{"compound": "wolframite-type scandium tantalate", "method": "MACE-MPA-0 (machine-learned potential)", "volume [Å³/atom]": 12.0}